{"compound": "intermetallic Pt₅Ag₃", "space_group": "R-3m", "method": "HSE06 hybrid DFT", "density of states within about 0.2 eV of the Fermi energy [states/eV per atom]": 0.437}
{"compound": "Y2RhCdAl4", "space_group": "Amm2", "method": "MS2", "density of states within about 0.2 eV of the Fermi energy [states/eV per atom]": 0.343}
{"compound": "rubidium sodium indium fluoride (Rb₂NaInF₆)", "space_group": "I4/m", "method": "revPBE0", "remark": "doubtful", "calculated energy band gap [eV]": 8.45}
{"compound": "intermetallic YPdCu₄", "space_group": "R3m", "method": "MACE-MPA-0 (machine-learned potential)", "bulk modulus K [GPa]": 95}
{"compound": "Cu2Ga2SSe3", "space_group": "C2", "method": "optPBE-vdW", "E_f [eV/atom]": -0.53}
{"compound": "ordered Mg₀.₅Zn₀.₅PtO₃", "space_group": "R3", "method": "HSE06 hybrid DFT", "volume per atom [Å³ per atom]": 10.4}
{"compound": "intermetallic TaGa", "space_group": "Cmcm", "method": "r2SCAN meta-GGA", "remark": "without LO-TO splitting", "highest-frequency Γ mode without LO–TO splitting [cm-1]": 302}
{"compound": "ordered Ga₀.₇₅Al₀.₂₅N", "space_group": "Pm", "method": "DFT (PBEsol)", "E_f [eV/atom]": -0.80}